[r²SCAN+U] Ce5Nb2O12 (C2/m): calculated least direct gap = 0.20 eV
[r²SCAN] Ni4CoFeS8 (F-43m): permittivity at 633 nm (ε1) = 4.8, permittivity at 633 nm (ε2) = 18
[HSE06] K4BaV2S8 (Ibam): calculated band gap = 2.50 eV
[r²SCAN] Ba2Sr3Mg3 (Immm): site moments (Ba) = -0.03 μB